{"formula": "AlSbOF4", "sg": "P21", "xc": "r²SCAN", "computed band-gap energy [eV]": 3.71}
{"formula": "Li4FeH6", "sg": "Im-3m", "xc": "r²SCAN", "computed band-gap energy [eV]": 2.08}
{"formula": "Cs2CuSbBr6", "sg": "R3m", "xc": "HSEsol", "computed band-gap energy [eV]": 2.62}
{"formula": "LiSc2SbTe2", "sg": "P-3m1", "xc": "r²SCAN", "computed band-gap energy [eV]": 0.00}
{"formula": "KMnFeTe3", "sg": "Cmcm", "xc": "r²SCAN", "computed band-gap energy [eV]": 0.00}
{"formula": "RbSeBr3", "sg": "P21/m", "xc": "HSE06", "computed band-gap energy [eV]": 2.65}
{"formula": "MgBeAlB13", "sg": "C2/m", "xc": "r²SCAN", "computed band-gap energy [eV]": 0.48}
{"formula": "CsInF3", "sg": "Fm-3m", "xc": "r2SCAN+rVV10", "computed band-gap energy [eV]": 3.17}
{"formula": "K2GeSe3", "sg": "P-1", "xc": "G0W0 with spin-orbit coupling", "computed band-gap energy [eV]": 3.48}
{"formula": "ZrNb4", "sg": "P4/nmm", "xc": "r2SCAN+rVV10", "computed band-gap energy [eV]": 0.00}
{"formula": "Na2ZnO2", "sg": "Pbcn", "xc": "HSE06", "computed band-gap energy [eV]": 3.14}
{"formula": "Cs2WS4", "sg": "Ama2", "xc": "HSE06", "computed band-gap energy [eV]": 3.16}
{"formula": "ZnMnS2", "sg": "P3m1", "xc": "r²SCAN", "computed band-gap energy [eV]": 2.01}
{"formula": "ZrNI", "sg": "P4/nmm", "xc": "HSE06", "computed band-gap energy [eV]": 2.71}
{"formula": "Tl3TcO5", "sg": "Pmma", "xc": "r²SCAN", "computed band-gap energy [eV]": 0.90}
{"formula": "CsAgHgTe2", "sg": "I-4m2", "xc": "HSE06", "computed band-gap energy [eV]": 1.02}